Simulation summary

Formula & Symmetry & Case & Method & Remark & Result \\
\hline
PdAg2Sn4 & C2/m, #12 & - & vdW-DF-cx & doubtful: it includes the strain energy of another functional's geometry & E_f -0.19 eV atom⁻¹ \\
Ti2W2Co2NiPt & Cmmm, #65 & (001) in-plane biaxial strain of +1% & r²SCAN & - & mean atomic volume 13.6 Å³ per atom \\
SnMn2F6 & P-31m & - & HSE & - & E_f -2.67 eV atom⁻¹ \\
PbHfS3 & R3c, #161 & - & HSE & - & calculated direct band gap 2.110 eV; energy relative to the Pm-3m phase -176.3 meV/atom \\
Lu3Zn4Si2 & P-62m, #189 & - & HSE & - & calculated E_gap 0.00 eV \\
Ta3NbFe4Co4Ga4 & P-43m, #215 & at 6 GPa & GGA-PBEsol & - & mean atomic volume 12.3 Å³ per atom \\
C3H9Br2IS & C2/c & at 4 GPa & r²SCAN & without LO-TO splitting & highest Γ-point phonon frequency 3231 cm⁻¹ \\
LuZrN2 & P4/mmm, #123 & - & PET-OMat-S (machine-learned potential) & without LO-TO splitting & highest Γ-point phonon frequency 485 cm⁻¹ \\
Nb5IrGa2 & I4/mmm, #139 & - & MACE-MPA-0 (machine-learned potential) & - & Voigt–Reuss–Hill shear modulus 37.44 GPa; isotropic Young's modulus in the Voigt–Reuss–Hill (VRH) scheme 104.5 GPa; C11 271.1 GPa; C12 115.5 GPa; C13 152.7 GPa; C33 164.1 GPa \\
Au5NiSb & P4/mmm & - & GGA-PBEsol & doubtful & S-wave velocity of the polycrystalline material 1.339 km s⁻¹; Debye temperature derived from elastic moduli 171.6 K \\
XeC2O4F2 & C2/m & at 3 GPa & rVV10 & - & unit-cell parameter a 6.033 angstrom; b lattice parameter 9.486 angstrom; c lattice constant 4.545 angstrom; crystal density 3.294 g cm⁻³; mean nearest-neighbour distance 1.465 angstrom; shortest center-to-vertex distance in the O coordination polyhedron 1.171 angstrom \\
Sc6Co3AsP2 & C2, #5 & - & r²SCAN & - & shortest center-to-vertex distance in the Sc coordination polyhedron 2.637 angstrom; longest Sc bond length in the first coordination shell 2.843 angstrom \\
Sn2CdBi2 & I4/mmm, #139 & - & vdW-DF3-opt1 & - & D(E) averaged from about 0.2 eV below to about 0.2 eV above EF 0.532 states/eV per atom \\
Ru3OsTe4Se4 & C2/m, #12 & - & HSE & - & calculated direct band gap 0.913 eV \\
Pb2CdSnTe4 & Imma & Imma order with 62% unlike pairs & PET-OMat-S (machine-learned potential) & - & S-wave velocity of the polycrystalline material 1.555 km s⁻¹; Debye temperature derived from elastic moduli 161.2 K \\
MgZn3S2Te2 & R3m, #160 & - & r2SCANh & - & calculated direct band gap 1.511 eV \\